DFT results

According to DFT-r2SCAN, ordered In0.25Al0.75As in P-43m, No. 215 (remark: without LO-TO splitting) has a highest zone-center phonon frequency of 368 cm⁻¹. According to r2SCAN+U, FeK2O7P2 in P-421m, No. 113 (remark: without LO-TO splitting) has a highest zone-center phonon frequency of 1185 cm⁻¹. At the DFT-r2SCAN level, Co4Ga5Mn in P4/mmm, No. 123 (remark: without LO-TO splitting) shows a highest zone-center phonon frequency of 258 cm⁻¹. At the DFT-r2SCAN level, AuHfIn in F-43m, No. 216 (remark: without LO-TO splitting) shows a highest zone-center phonon frequency of 161 cm⁻¹. According to r2SCAN+U, F6MgV in P-1, No. 2 (remark: without LO-TO splitting) has a highest zone-center phonon frequency of 661 cm⁻¹. According to DFT-r2SCAN, Al2O6W in P-31m, No. 162 (remark: without LO-TO splitting) has a highest zone-center phonon frequency of 879 cm⁻¹. According to DFT-r2SCAN, AgCa2S4Y in P2/m, No. 10 (remark: without LO-TO splitting) has a highest zone-center phonon frequency of 296 cm⁻¹. At the DFT-r2SCAN level, BiO2 in C2/c (remark: without LO-TO splitting) shows a highest zone-center phonon frequency of 656 cm⁻¹.